Simulation summary

Pr2WN4 (Fddd) by HSE (remark: 4f levels left out) -> calculated band gap 2.1 eV
Ba8Sr2Au3WO16 (P-4m2) by r²SCAN -> calculated band gap 0.5 eV
ZrSn2O6 (Pbcn) by HSE -> calculated band gap 4.3 eV
Ga2SeO6 (P42/mnm) by HSE -> calculated band gap 2.4 eV
CsZr2I9 (P2/c), start: r²SCAN by GW (G0W0 from r2SCAN) -> calculated band gap 3.3 eV
Ra5Nb4O15 (P-3m1) by DD-r2SCANH with spin-orbit coupling -> calculated band gap 4.8 eV
Cu2ZnSiTeS3 (P1) by HSE06+D3 -> calculated band gap 2.4 eV
ilmenite-type NaNbO3 by HSE -> calculated band gap 5.7 eV [measured: NaNbO3 (Pbcm): band gap = 3.26 eV]
Na8Tl7Ni8(BF4)F44 (P1) by HSE -> calculated band gap 3.4 eV
ordered Mg0.25Hg0.25Zn0.5Se (I-4) by HSE06+D3 -> calculated band gap 2.0 eV
ordered AgGaTe0.5S1.5 (C2) by HSE -> calculated band gap 1.9 eV
In32O47Se (C2) by r2SCANh -> calculated band gap 1.9 eV
SrLaAgS3 (Pnma) by HSE -> calculated band gap 3.1 eV
inverse spinel Zn2SnO4 (Imma) by HSE -> calculated band gap 2.9 eV
Mg4ZnO5 (C2/m) by HSE -> calculated band gap 5.4 eV
HfMo2O8 (P-31m), non-spin-polarized by r2SCAN+rVV10 -> calculated band gap 3.6 eV
Na2Cu4S3 (C2/m) by HSE -> calculated band gap 0.8 eV
Rb2PbO2 (P-1) by G0W0 with spin-orbit coupling -> calculated band gap 3.5 eV
SrCeN2 (R-3m) by r²SCAN -> calculated band gap 1.4 eV
CsTl3Se2 (C2/m) by HSE -> calculated band gap 1.1 eV
Y16ZrRu15O48 (P-1) by HSE -> calculated band gap 0.0 eV
CsNdS2 (P63/mmc), start: r²SCAN by GW (G0W0 from r2SCAN) (remark: 4f levels left out) -> calculated band gap 3.9 eV
ordered Mg0.75Hg0.25Te (P-43m) by HSE -> calculated band gap 2.0 eV
Mn2CrO4 (C2/c) by HSE -> calculated band gap 2.8 eV